Calculated properties

Compound & Space group & Theory & Result \\
\hline
hexagonal LiGeBr$_{3}$ & P6$_{3}$ & r2SCAN+rVV10 & mass per unit volume 3.94 g/cm3; cohesive energy E$_{c}$ 3.03 eV atom⁻¹ \\
trigonal PbB$_{2}$O$_{3}$F$_{2}$ & P31m & DFT (r2SCAN) & mass per unit volume 6.24 g/cm3; E$_{compound}$ − E$_{competing}$ phases -24 meV per atom; cohesive energy E$_{c}$ 5.78 eV atom⁻¹ \\
monoclinic MnBiS$_{2}$Br & C2/m & r2SCAN+rVV10 & mass per unit volume 5.85 g/cm3; E$_{compound}$ − E$_{competing}$ phases -16 meV per atom; cohesive energy E$_{c}$ 3.58 eV atom⁻¹ \\
trigonal ScCaNaF$_{6}$ & P3 & DFT (r2SCAN) & mass per unit volume 3.67 g/cm3; cohesive energy E$_{c}$ 5.34 eV atom⁻¹ \\
rhombohedral barium orthotellurate (Ba$_{3}$TeO$_{6}$) & R$\bar{3}$ & DFT (r2SCAN) & mass per unit volume 6.18 g/cm3; E$_{compound}$ − E$_{competing}$ phases 17 meV per atom; cohesive energy E$_{c}$ 5.02 eV atom⁻¹ \\
NaBeF3 & P21/c & r2SCAN+rVV10 & mass per unit volume 2.56 g/cm3; E$_{compound}$ − E$_{competing}$ phases 26 meV per atom; cohesive energy E$_{c}$ 4.87 eV atom⁻¹ \\
rhombohedral La$_{2}$NF & R$\bar{3}$m & r2SCAN+rVV10 & mass per unit volume 7.15 g/cm3; E$_{compound}$ − E$_{competing}$ phases 43 meV per atom; cohesive energy E$_{c}$ 5.87 eV atom⁻¹; density of states at the Fermi level 0.32 per eV per atom \\
trigonal SnMgK$_{2}$I$_{6}$ & P312 & r2SCAN+rVV10 & mass per unit volume 3.97 g/cm3; E$_{compound}$ − E$_{competing}$ phases 53 meV per atom; cohesive energy E$_{c}$ 2.74 eV atom⁻¹ \\
trigonal Ti$_{7}$C & P3m1 & DFT (r2SCAN) & mass per unit volume 4.53 g/cm3; E$_{compound}$ − E$_{competing}$ phases 44 meV per atom; cohesive energy E$_{c}$ 5.29 eV atom⁻¹; density of states at the Fermi level 0.80 per eV per atom \\
NaTlO & C2/m & r2SCAN+rVV10 & mass per unit volume 7.32 g/cm3; E$_{compound}$ − E$_{competing}$ phases -26 meV per atom; cohesive energy E$_{c}$ 3.21 eV atom⁻¹ \\
rhombohedral TaNaN$_{2}$ & R$\bar{3}$m & DFT (r2SCAN) & mass per unit volume 8.10 g/cm3; cohesive energy E$_{c}$ 5.77 eV atom⁻¹ \\
tetragonal SnIrMg & P4/nmm & DFT (r2SCAN) & mass per unit volume 9.50 g/cm3; cohesive energy E$_{c}$ 4.42 eV atom⁻¹; density of states at the Fermi level 0.387 per eV per atom \\
hexagonal OsWB$_{4}$ & P$\bar{6}$m2 & DFT (r2SCAN) & mass per unit volume 12.50 g/cm3; E$_{compound}$ − E$_{competing}$ phases 61 meV per atom; cohesive energy E$_{c}$ 7.11 eV atom⁻¹; density of states at the Fermi level 0.29 per eV per atom \\
tetragonal Sn$_{2}$SbTe$_{2}$ & I4/m & DFT (r2SCAN) & mass per unit volume 6.45 g/cm3; E$_{compound}$ − E$_{competing}$ phases 56 meV per atom; cohesive energy E$_{c}$ 2.88 eV atom⁻¹; density of states at the Fermi level 0.08 per eV per atom \\
CdZn(SCN)4 & C2 & DFT (r2SCAN) & mass per unit volume 2.32 g/cm3; cohesive energy E$_{c}$ 4.52 eV atom⁻¹ \\
AuPb2 & Fm-3m & DFT (r2SCAN) & mass per unit volume 11.98 g/cm3; cohesive energy E$_{c}$ 3.07 eV atom⁻¹; density of states at the Fermi level 0.65 per eV per atom \\